First-principles data

PBE gives Ba3BPO7 [P63mc] an effective mass of electrons of 0.60 m_0. PBEsol predicts that Fe3Co3Zn2C2 [P4mm] (-2% equibiaxial strain in (001)) has an average volume per atom of 9.9 A^3/atom. r2SCAN gives HfSn3O8 [Cm] a computed smallest valence-to-conduction band gap at the same k-point of 2.698 eV. PBE predicts that Ni3Ge2 [P-6m2] has an electronic DOS in a window of about ±0.2 eV centered on the Fermi energy of 0.470 states/eV per atom. LDA predicts that FeO [F-43m] (on the lattice of FeN) (remark: doubtful) has a net spin moment of 0.13 Bohr magnetons per atom. PBE+D3 gives Cd3PAs [P-6m2] an average volume per atom of 25.9 A^3/atom. PBEsol gives MgZnTe2 [P3m1] (-2.4% biaxial strain in the (0001) plane) a strain component in the direction normal to (0001) of 1.652 %. HSE06 predicts that a 2D sheet of ScSbSeTe2 has a computed smallest valence-to-conduction band gap at the same k-point of 1.734 eV. PBE gives InS (indium monosulfide) [Fm-3m] a B0 of 58 GPa. HSEsol gives a sheet of WSeTe (remark: doubtful) an E_vac − E_CBM of 3.05 eV. PET-OMAD-S (machine-learned potential) gives BiSbSTe2 [Cm] a min. optical phonon freq. at Γ (imag. as negative) of 38.80 1/cm. PBEsol predicts that Ti2TaMoSi4 [Pmm2] has an electronic DOS in a window of about ±0.2 eV centered on the Fermi energy of 0.438 states/eV per atom.